{"formula": "Ga-Zn-O in the amorphous phase (Ga:Zn at. ratio 1:2)", "case": "O atom (neighbours Ga at 1.89 Å (which has 4 O), Zn at 2.00 Å (4 O), Zn at 2.04 Å (3 O), Zn at 2.11 Å (5 O); 2.8 Å from the defect) at an O vacancy (charge +2; the missing O was bonded to 1 Ga and 3 Zn; nearest metals Zn at 2.1 Å, Zn at 2.3 Å, Zn at 2.5 Å, Ga at 3.1 Å and Zn at 3.3 Å)", "xc": "LAK ΔSCF on r2SCAN geometries", "remark": "not checked against measurements; a learned potential made the glass; includes a lasting rearrangement of the glass; without the cell's charged background, about 0.2 eV higher per unit of positive charge", "O 1s XPS binding energy shift vs. the mean over O atoms in the defect-free film [eV]": 0.16}
{"formula": "unsupported 4-cation-layer slab model of the rutile (P42/mnm) SnO2 (110) surface", "case": "2×1 cell, with 1 × (O replaced by 2 F) on each face per 43 Å² cell", "xc": "r2SCAN+rVV10", "remark": "not checked against measurements", "average bond length d_avg in cation layer 1 from the surface (mean of both sides of the slab) [Å]": 2.048, "average bond length d_avg in cation layer 2 from the surface (mean of both sides of the slab) [Å]": 2.061}
{"formula": "gaseous Hf(OSi(OSiH3)2(cyclo[C(CH3)CHCHCHCH]))(MeCp)(CH3)2", "xc": "ωB97X-D3(BJ)", "permanent dipole moment [D]": 2.09}
{"formula": "the reaction Al(CH3)3F* → Al(CH3)3* + F* on Al/Ru-terminated RuAl(110)", "xc": "harmonic transition-state theory on optB88-vdW//rev-vdW-DF2", "remark": "the same calculation in rev-vdW-DF2 missed its lab check on barriers; a bond is so stretched that an adsorbate may be little more than its pieces; only an estimate, as no saddle converged", "log10 k_fwd (s⁻¹) at 200 °C": 10.2, "log10 k_fwd (s⁻¹) at 300 °C": 10.6, "log10 k_fwd (s⁻¹) at 400 °C": 10.9}
{"formula": "4H-silicon carbide", "case": "H_i-Vac_Si associate, in its lowest form at each charge", "xc": "HSE06", "remark": "the spin is unsure; not checked against measurements", "lowest principal elastic dipole moment at charge -1 and EF = Ev (positive sign: defect expands the lattice) [eV]": 1.6, "intermediate principal value of the force dipole tensor (elastic dipole, positive for dilation of the crystal) in the -1 charge state, EF at the valence band top [eV]": 1.6, "maximum eigenvalue of the elastic dipole tensor Pij for q = -1 and EF = E_VBM (positive = expansive) [eV]": 9.7}
{"formula": "amorphous In-Zn oxide (In:Zn = 1:1)", "case": "O atom (neighbours In at 2.05 Å (which has 4 O), In at 2.06 Å (5 O), In at 2.15 Å (6 O); 3.3 Å from the defect) at an O vacancy (charge +2; the missing O was bonded to 4 In; nearest metals In at 2.3 Å, In at 2.5 Å, In at 2.7 Å, In at 2.8 Å and Zn at 3.1 Å)", "xc": "r2SCAN with a full core hole", "remark": "such values missed their lab check; a learned potential made the glass; includes a lasting rearrangement of the glass", "O K-edge XAS onset shift vs. the same atom in the defect-free structure [eV]": -0.28, "defect-induced shift of the same atom's O K-edge absorption centroid [eV]": 0.27}
{"formula": "short-circuited TiN(111)/Pca2_1-ZrO2(001)/TiN(111) heterostructure with each electrode terminated by its Ti plane", "case": "8 cation planes thick, rock-salt TiN strained to fit the film, abrupt single-domain model, polarization counted from cubic fluorite, with 1 O removed for each outermost cation at its top interface, at the top electrode", "xc": "LDA on r2SCAN+rVV10 geometries", "remark": "the same calculation in r2SCAN+rVV10 missed its lab check; a band edge is near the Fermi level in r2SCAN+rVV10, so carriers may spill into the film; electrons in the film probably pin an interface's barrier; includes any change in the interface's bonding", "electron barrier change ΔΦn upon polarization switching (away from the electrode minus toward it) [eV]": 0.73}
{"formula": "cubic scandium oxide", "case": "Ru_Sc, on the 8a site with 6 O neighbours at a mean 2.12 Å", "xc": "DD-RSH-CAM", "remark": "the carriers may be the host's own; a charge may not be stable; a further charge may be stable", "highest stable charge state [e]": 4}
{"formula": "the transition state of the gas-phase ligand exchange MoBr4 + SiH(CH3)3 → MoHBr3 + SiBr(CH3)3", "case": "triplet path", "xc": "ωB97X-D3(BJ)", "interatomic distance R(Mo-Br) of the cleaving bond [Å]": 2.56, "Mayer bond order of the breaking Mo–Br bond": 0.77, "interatomic distance R(Si-H) of the cleaving bond [Å]": 1.76, "Mayer bond order of the breaking Si–H bond": 0.30, "Mo-H distance (forming bond) [Å]": 1.70, "MBO(Mo···H) for the bond being formed": 0.61}
{"formula": "adsorbed SiI3 on the Mo–Si-terminated t-MoSi2(110) surface (t = tetragonal)", "xc": "RPBE//rev-vdW-DF2", "remark": "the same calculation in rev-vdW-DF2 missed its lab check", "energy of formation from HI(g), SiH4(g) and H2(g) [eV]": -3.35}
{"formula": "gas-phase dissociative electron attachment e⁻ + FeCpEt(CO)2 → FeEt(CO)2⁻ (rearranged) + Cp", "xc": "PBE0-D3(BJ)//ωB97X-D3(BJ)", "remark": "not checked against measurements; the double hybrid and the other functionals disagree", "Eth (thermochemical, 0 K) [eV]": 1.83}
{"formula": "adsorbed C2H5 on Mo(110) with preadsorbed C6H6 at 1.7 per nm²", "case": "1.75 nm² cell", "xc": "optB88-vdW//rev-vdW-DF2", "remark": "the same calculation in rev-vdW-DF2 missed its lab check on clean surfaces; the clean surface's cell may differ in width", "adsorption energy relative to that on the clean surface (positive = destabilized) [eV]": 0.13}
{"formula": "(111) face of Cu2O with no adsorbed species", "case": "recoil ejection of O from the surface, kick along the outward normal to the O atom, which has 3 O-Cu bonds to the surface and lies 0.01 Å below the highest atom, 1.24 nm² cell at 0 K", "xc": "r2SCAN", "mean d_O-Cu to the surface prior to the kick [Å]": 1.81, "initial Bader charge of the O recoil atom [e]": -1.03, "mean Bader charge ⟨q_Cu⟩ of its bonding partners before the recoil [e]": 0.60}
{"formula": "wurtzite ZnO", "sg": "P63mc", "case": "interstitial Fe, charge +2, 4 unpaired electrons", "xc": "r2SCAN + T-matrix", "remark": "not checked against measurements; the defect's scattering is probably a little low; a charged defect's resonance can depend on the cell's size; leaves out scattering by the defect's spin or reorientation", "lowest-lying phonon scattering resonance frequency, phase-shift derived, sharp or broad [THz]": 1.8}
{"formula": "bare α-Al2O3 (0001) substrate", "case": "Br atom (bonded to Ti) of intact adsorbed TiBr4, coverage 0.73 per nm²", "xc": "PBEsol ΔSCF on r2SCAN+rVV10 geometries", "remark": "not checked against measurements; partly dissociated, with a bond stretched by over 18%", "Br 3d5/2 binding energy minus that of Br bonded to Ti in gaseous TiBr4 [eV]": -2.36}
{"formula": "cubic indium oxide", "case": "Zr_In-Al_In associate, charge +1, on the In site with 6 O at 2.18 Å and the In site with 6 O at 2.13 to 2.23 Å, atom: Zr with 6 O at 2.07 to 2.21 Å, part of the defect", "xc": "HSE06 ΔSCF on r2SCAN geometries", "remark": "such values missed their lab check, which had only other elements", "Zr 3d core-level binding energy shift relative to substitutional Zr on the In site in charge state +1 [eV]": -0.02}